First-principles data

compound	space group	system	method	remark	result
amorphous SiO2 with 4.1 OH per nm²	-	F atom (in BF2; bonded to B; one of 2 alike) of reacted BF3 (split into BF2 (on O) and F (on Si)), coverage 0.69 per nm²	r2SCAN ΔSCF on r2SCAN+rVV10 geometries	not checked against measurements; one small patch, and a learned potential made the glass; the surface is metastable, as it has a lower form; other products may be lower	F 1s binding energy shift relative to F bonded to B in gas-phase BF3 -1.66 eV; initial-state part of BE(F 1s) − BE(1s of B-bonded F in BF3 gas) -0.36 eV; final-state relaxation contribution to the F 1s chemical shift from fluorine bonded to boron in the free BF3 molecule -1.30 eV
monoclinic HfO2	P2_1/c	interstitial F atom, charge -1, atom: F with 3 Hf at 2.14 to 2.46 Å and 6 O at 2.25 to 2.58 Å, part of the defect	r2SCAN ΔSCF	such values missed their lab check, which had only other elements	F 1s core-level binding energy shift relative to substitutional F on the O site in charge state +1 -2.22 eV; F 1s BE shift due to initial-state effects, relative to the F-on-O defect at q = +1 -2.03 eV; final-state component of the F 1s CLS (vs. F_O with q = +1) -0.19 eV
alpha-Al2O3	R-3c	F on O's site next to Ga on Al's site, charge -1, atom: F with 3 Al at 1.77 to 2.05 Å, 1 O at 2.21 Å and 1 Ga at 2.31 Å, part of the defect	PBEsol ΔSCF on r2SCAN geometries	such values missed their lab check, which had only other elements	F 1s core-level binding energy shift relative to substitutional F on the O site in charge state +1 -1.84 eV